Simulation summary

GFN1-xTB (tight binding) predicts that GeBi4Te7 (space group P-3m1) (-3% biaxial strain in the (0001) plane) has a lowest optical-branch frequency at the BZ center (negative for an imaginary mode) of -140.3 cm-1.
PBEsol predicts that ZnAlAsS (space group R3m) (+3% biaxial strain in the (10-10) plane) (remark: without LO-TO splitting) has a highest phonon wavenumber at q = 0 (without LO–TO splitting) of 378 cm-1.
SG4 gives NaScTiPbO₆ (space group R3) an average electron effective mass of 1.04 m_0.
PET-OMAD-S (machine-learned potential) gives Sr₂RuGa (space group R3m) (under 4.5 GPa pressure) a V/N of 27.5 Å³ per atom.
LDA predicts that CuAlSeS (space group Cc) has a V/N of 19.1 Å³ per atom.
PET-OMAD-S (machine-learned potential) predicts that HfRuIrIn (space group F4̄3m) has a lowest optical-branch frequency at the BZ center (negative for an imaginary mode) of 149.3 cm-1.
PET-OMat-S+D3(BJ) (machine-learned potential) gives PbGe₂Si₃N₈ (space group R3̄m) a Hill shear modulus of 161.8 GPa, a polycrystalline Young's modulus (Hill) of 386.4 GPa, a stiffness matrix element C11 of 471.0 GPa, a stiffness matrix element C12 of 103.9 GPa, a stiffness matrix element C13 of 78.62 GPa and a stiffness matrix element C33 of 431.6 GPa.
HISS predicts that Ta₃Mo₂ (space group R3̄m) has a bulk modulus of 243 GPa.
MS1 gives Ti₃VC₂Ga₂ (space group P3m1) a ΔH_f of -0.73 eV per atom.
LDA predicts that Mg₂CdCuS₄ (space group R3m) has a density of states N(E) averaged over approximately E_F ± 0.2 eV of 0.524 states/eV per atom.
PBEsol predicts that Y5Co4Cu (space group P4/mmm) has a net magnetization of 0.12 μB per atom.
BLYP+D3(BJ) predicts that AlGaSeS (space group Pm) has an ε(0) of 9.1.
r²SCAN predicts that pyrite-type SiO2 (space group Pa-3) has a lowest optical-branch frequency at the BZ center (negative for an imaginary mode) of 344.8 cm-1, a mean high-frequency relative permittivity of 3.736, a n_∞ (orientational average) of 1.933 and a linear birefringence (e-ray index minus o-ray index) of 0.000. Measurements on SiO2 (amorphous) find a refractive index of 1.46 (glass). Measurements on SiO2 (phase not stated) find a size of the birefringence of 0.009. Measurements on SiO2 (α-quartz, P3121) find an electronic permittivity of 2.4.
PBEsol predicts that Sc3Zn2Cd (space group P4/mmm) has a V/N of 19.0 Å³ per atom.
PBEsol gives La₃AlO (space group P4/mmm) a stiffness matrix element C33 of 74.85 GPa, a stiffness matrix element C44 of 39.14 GPa, an intraband plasma frequency ω_p (isotropic average) of 4.287 eV, a Drude ħω_p (ab-plane component) of 4.545 eV, a Drude plasma frequency for light polarized along c of 3.717 eV and a directionally averaged resistivity–mean free path product of 12.67 10⁻¹⁶ Ω m².
PBEsol predicts that In₃B₂AsSb₄ (space group R3m) has a ΔH_f of 0.31 eV per atom.
PBEsol predicts that CaSn₂Te₃ (space group P3̄m1) has a reciprocal of the direction-averaged inverse hole effective mass of 0.121 m_0, a Hill shear modulus of 26.22 GPa, a polycrystalline Young's modulus (Hill) of 65.73 GPa, a stiffness matrix element C11 of 76.97 GPa and a stiffness matrix element C12 of 20.78 GPa.
r2SCAN0 predicts that RbAuI₂ (space group P6₃/mmc) has a calculated smallest direct gap of 5.117 eV.
r²SCAN gives Hf₂VMo₂ (space group R3̄m) a density of states N(E) averaged over approximately E_F ± 0.2 eV of 1.035 states/eV per atom.
r²SCAN gives ScAgTe₂ (space group P4̄2₁m) a V/N of 26.9 Å³ per atom.
HSE06 predicts that GeSi₅C₂ (space group Amm2) (under 1.5 GPa pressure) (remark: without LO-TO splitting) has a highest phonon wavenumber at q = 0 (without LO–TO splitting) of 662 cm-1.
PBE0 predicts that SnSi₃ (space group P2/m) has a calculated smallest direct gap of 1.244 eV.
PBEsol gives TaIrSi (space group F4̄3m) an ε(0) of 25.1.
PET-OMat-S (machine-learned potential) predicts that BaCaSn (space group P4/nmm) has a bulk modulus of 24 GPa.
LAK predicts that FePt₂Ni (space group P4/mmm) has a density of states N(E) averaged over approximately E_F ± 0.2 eV of 0.487 states/eV per atom, an average band velocity magnitude at E_F of 4.696 10⁵ m/s, a spin polarization around the Fermi energy of -53.85 % and a maximum local spin moment of 3.519 μB.
PBEsol gives Heusler MnRh₂Ge a lowest optical-branch frequency at the BZ center (negative for an imaginary mode) of 163.0 cm-1.
PBEsol gives BaMg3O4 (space group Cmmm) a V/N of 12.4 Å³ per atom.
HSE06 predicts that ZrTiNi (space group P4/nmm) has a stiffness matrix element C33 of 177.1 GPa, a stiffness matrix element C44 of 50.33 GPa, a ν_VRH of 0.339, a longitudinal wave velocity of the polycrystalline aggregate of 5.526 km s⁻¹, a polycrystalline shear wave velocity of 2.729 km s⁻¹ and a Debye characteristic temperature from elastic data of 359.1 K.
LDA predicts that Y₂PTe (space group C2/m) has a density of states N(E) averaged over approximately E_F ± 0.4 eV of 0.367 states/eV per atom.
PBEsol gives Mg₃La (space group Pm3̄m) a calculated band gap E_g of 0.00 eV. As measured, Mg3La (Fm-3m) has a band gap of 0 eV (a metal, no gap).
HSE06 gives InAl₃P₄ (space group Amm2) (under 1.5 GPa pressure) a calculated smallest direct gap of 2.151 eV.
PBEsol predicts that Re₅Ga (space group Cmmm) (remark: without LO-TO splitting) has a highest phonon wavenumber at q = 0 (without LO–TO splitting) of 212 cm-1.